First-principles data

compound	space group	method	result
NbCrMn	Imma	r2SCAN	occupation n_4d per Nb atom 4.3; mean energy of the filled niobium 4d states measured from the Fermi level -2.28 eV; occupation n_3d per Cr atom 5.2; mean energy of the filled chromium 3d states measured from the Fermi level -2.15 eV; occupation n_3d per Mn atom 5.7; mean energy of the filled manganese 3d states measured from the Fermi level -2.52 eV
K3NpO2F5	#141	r2SCAN+U	occupation n_3p per K atom 6.0; centroid of the occupied K 3p PDOS (E_VBM = 0) -10.99 eV; occupation n_6d per Np atom 1.5; centroid of the occupied Np 6d PDOS (E_VBM = 0) -3.48 eV; occupation n_5f per Np atom 3.5; centroid of the occupied Np 5f PDOS (E_VBM = 0) -1.64 eV
Y2Ti4Al3N3	C2/c	r2SCAN	occupation n_4d per Y atom 2.0; mean energy of the filled yttrium 4d states measured from the Fermi level -2.71 eV; occupation n_3d per Ti atom 2.7; mean energy of the filled titanium 3d states measured from the Fermi level -2.49 eV; occupation n_3p per Al atom 2.5; mean energy of the filled aluminum 3p states measured from the Fermi level -2.91 eV
Y5Mn2C7	#65	r2SCAN	occupation n_4d per Y atom 2.0; mean energy of the filled yttrium 4d states measured from the Fermi level -3.10 eV; occupation n_3d per Mn atom 5.5; mean energy of the filled manganese 3d states measured from the Fermi level -2.65 eV; occupation n_2p per C atom 3.3; mean energy of the filled carbon 2p states measured from the Fermi level -3.34 eV
Y3Ag3SnSe8	#166	r2SCAN+rVV10	occupation n_4d per Ag atom 9.9; mean energy of the filled silver 4d states measured from the Fermi level -3.11 eV; occupation n_4d per Y atom 1.7; occupation n_5s per Sn atom 1.3; mean energy of the filled tin 5s states measured from the Fermi level -7.76 eV; occupation n_5p per Sn atom 2.0
Ba3Sn9Bi2	#71	r2SCAN	occupation n_6s per Bi atom 1.9; mean energy of the filled bismuth 6s states measured from the Fermi level -10.84 eV; occupation n_6p per Bi atom 3.4; mean energy of the filled bismuth 6p states measured from the Fermi level -2.43 eV
ZnIn2CrF6	I4/mmm	r2SCAN+U	occupation n_3d per Zn atom 10; centroid of the occupied Zn 3d PDOS (E_VBM = 0) -6.25 eV; occupation n_5s per In atom 1.8; centroid of the occupied In 5s PDOS (E_VBM = 0) -2.83 eV; occupation n_5p per In atom 0.5; centroid of the occupied In 5p PDOS (E_VBM = 0) -5.64 eV
Sc2HfPd3Ge3	#38	r2SCAN	occupation n_3d per Sc atom 1.8; mean energy of the filled scandium 3d states measured from the Fermi level -2.18 eV; occupation n_5d per Hf atom 3.0; mean energy of the filled hafnium 5d states measured from the Fermi level -2.48 eV; occupation n_4d per Pd atom 9.2; mean energy of the filled palladium 4d states measured from the Fermi level -3.58 eV